Q: What does optB88-vdW//rev-vdW-DF2 give for the reaction Mo((CH3)3CN)2(N(CH3)2)2(g) + 2 SiH2Cl2(g) → MoSi2(s) + 2 CH3C(CH2)CH3(g) + 2 CH3NCH2(g) + 2 H2(g) + N2(g) + 4 HCl(g) (remark: this method missed its lab check, putting depositions too far uphill)?
A: The reaction energy (electronic) is 5.97 eV, the reaction free energy at 200 °C with each gas at 1 bar is -0.14 eV, the reaction free energy at 300 °C with each gas at 1 bar is -1.24 eV and the reaction free energy at 400 °C with each gas at 1 bar is -2.35 eV.

Task: estimate the r2SCAN+rVV10 with PBEsol's Born charges and ε∞ result for a BaTiO₃-based perovskite alloy with 4 Nd on the Ba sublattice and 4 Al on the Ti sublattice per 8 formula units (one quasi-random cell, stress-free, space group Cc, pseudocubic axes a ≤ b ≤ c, single domain at 0 K and fixed strain) (remark: this method missed its lab check).
Answer: smallest eigenvalue of the static dielectric tensor 49.6, middle eigenvalue of the static dielectric tensor 57.3 and largest principal zero-frequency dielectric constant 77.6

Q: What does HSE06 hybrid DFT give for Ti on Ga's site in zinc-blende GaP in F-43m (charge -1, spin 1, about Td symmetry, nucleus: P with 3 Ga at 2.33 Å and 1 Ti at 2.45 Å, 2.45 Å from the atom with the most spin, mean of 4 alike) (remark: the isotropic part lacks core polarization)?
A: The smallest-magnitude principal value of the ³¹P hyperfine tensor is -47.8 MHz, the intermediate-magnitude principal value of the ³¹P hyperfine tensor is -47.8 MHz and the largest-magnitude principal value of the ³¹P hyperfine tensor is -50.2 MHz.

Task: estimate the HSE06 ΔSCF on r2SCAN+rVV10 geometries result for a surface Cu atom (bonded to O, and to N of the adsorbate; 0.4 Å below the adsorbate-free surface's top heavy atom; one of 2 alike) beside intact adsorbed HfCp(NMe2)3 on bare Cu₂O (111) substrate (coverage 0.81 per nm²) (remark: its lab check passed, but had no case like this; another termination may be more stable; the surface is metastable, as it has a lower form; partly dissociated, with a bond stretched by over 18%; its calibration, in a metal, may not carry over; less sure for a transition metal in a compound).
Answer: Cu 2p3/2 BE (vs. E_vac of the adsorbate-free surface, one-point calibration to experiment) 937.67 eV

Q: What does r2SCAN with semicore states give for an O atom (bonded to 2 In and 1 Ga at 1.85 to 2.25 Å) in amorphous In-Ga oxide (In:Ga = 3:1) (defect-free, quenched sample 5) (remark: such values missed their lab check; a learned potential made the glass)?
A: The nuclear quadrupole coupling constant C_Q of ¹⁷O is 4.90 MHz.

Task: estimate the PW6B95-D3(BJ)//ωB97X-D3(BJ) result for the gas-phase oxidative addition RuCl2(CO)2 + N2H4 → Ru(NH2)2Cl2(CO)2 (remark: the same calculation in ωB97M-V missed its lab check on activation energies; spin-contaminated).
Answer: relative enthalpy ΔH of the singlet TS in step 2 of 2 at 298 K (separated reactants as zero) 31.6 kJ/mol

Task: estimate the rev-vdW-DF2//r2SCAN+rVV10 result for the reaction H* + H* → H2(g) (recombinative desorption) at two bonded surface atoms (Ga-H and N-H) on otherwise bare GaAs(110) (1.35 nm² cell) (remark: not checked against measurements).
Answer: reaction energy including product desorption 1.02 eV, pre-desorption reaction energy (to adsorbed products) 0.96 eV and desorption energy E_des (gaseous product) 0.06 eV

Task: estimate the PBEsol on HSE06 geometries result for the N_O–Sr_Hf complex in ordered Hf₀.₅Zr₀.₅O₂ in #7 (polar orthorhombic phase, Hf and Zr in alternate (001) planes, charge +2, spin 1/2, on the O site with 2 Hf and 1 Zr at a mean 2.11 Å, about C1 symmetry, nucleus: Hf with 7 O at 2.01 to 2.35 Å and 1 N at 2.65 Å, 2.65 Å from the atom with the most spin).
Answer: local spin population from Voronoi analysis 0.003 electrons